DFT results

| compound | symmetry | system | method | result |
|---|---|---|---|---|
| cubic Ba₂MgSO₆ | Fm3̄m | - | GW (G0W0@PBE) | calculated Eg 3.46 eV |
| trigonal W₃S₅Se | P3m1 | - | rev-vdW-DF2 | volume 18.4 Å^3/atom |
| tetragonal AgCuPS₄ | I4̄ | - | PET-OMat-S (machine-learned potential) | formation energy -0.20 eV atom⁻¹ |
| cubic TiCuFeAl | F4̄3m | - | PBEsol | formation energy -0.33 eV atom⁻¹ |
| rhombohedral Ag₂MnWO₆ | R3 | - | HSE06 | largest single-site spin moment (m_max) 2.970 μB; median optical transition energy 5.702 eV |
| rhombohedral Au₃NbSe₃Te | R3m | - | vdW-DF | electron band mass 0.24 mₑ |
| ZrNb2SiC4 | P3m1 | - | r2SCAN | volume 13.8 Å^3/atom |
| orthorhombic Ce₂S₂Cl₅ | Cmmm | - | GAM | net magnetization 0.00 μB per atom |
| hexagonal MnTe | P6₃/mmc | +2% biaxial strain in the (0001) plane, other dimensions held | PBEsol | net magnetization 0.00 μB per atom |
| rhombohedral Al₆BAs₇ | R3m | on the lattice of Al6BP7 | r2SCAN | directional harmonic mean hole mass ⟨1/mh*⟩⁻¹ 0.297 mₑ |
| monoclinic ZrTaAg₈ | C2/m | - | HSE06 | D(E) averaged from about 0.2 eV below to about 0.2 eV above EF 0.362 states/eV per atom |
| hexagonal MgSc₂HfO₆ | P6̄m2 | - | SevenNet-l3i5 (machine-learned potential) | bulk modulus B 163 GPa |
| tetragonal CoNiAgAl₃ | I4/mmm | I4/mmm order with 100% unlike pairs | PBEsol | D(E) averaged from about 0.4 eV below to about 0.4 eV above EF 0.505 states/eV per atom |
| Ta2TiWCo8 | P-4m2 | at 8 GPa | EAM (force field) | volume 12.5 Å^3/atom |
| Sc4ZrNi5 | P4/mmm | - | MS-B86bl | D(E) averaged from about 0.2 eV below to about 0.2 eV above EF 0.774 states/eV per atom |
| monoclinic Ta₅Ru | C2/m | - | MACE-MPA-0 (machine-learned potential) | formation energy -0.20 eV atom⁻¹ |
| tetragonal MnFe₂PdNi₂ | P4mm | - | LDA | net magnetization 1.76 μB per atom |
| tetragonal Na₂MnSnS₄ | I4̄ | - | LDA | net magnetization 0.00 μB per atom |
| orthorhombic CH₃Cl | Cmc2₁ | at 6 GPa | HSE06+D3 | longest C bond length in the first coordination shell 1.083 Å; (V − V0)/V0 -27.15 % |
| orthorhombic Ir₃B₂ | Imma | - | PBEsol | volume 11.6 Å^3/atom |
| rhombohedral CsTaF₆ | R3̄ | - | HSE06 | calculated minimum direct band gap 8.165 eV |
| hexagonal Sc₃Ir₂Cd₃ | P6̄2m | - | HSE06 | C33 177.8 GPa; C44 43.81 GPa; isotropic Poisson ratio (VRH) 0.310; speed of sound (longitudinal, polycrystalline) 4.261 km s⁻¹; transverse wave speed cT in a polycrystalline solid 2.235 km s⁻¹; Debye temperature ΘD from the average sound velocity 276.3 K |
| trigonal MgLuNi₂P₂ | P3̄m1 | - | PBEsol | ρ_calc 7.019 g/cc; mean NN distance 2.390 Å; a-axis length 3.783 Å; lattice constant c 7.228 Å; mean bond length between the Lu site and its 14 nearest neighbours 2.980 Å |
| rhombohedral Y₄Cu₂ZnGa | R3̄m | - | r2SCAN+rVV10 | formation energy -0.39 eV atom⁻¹ |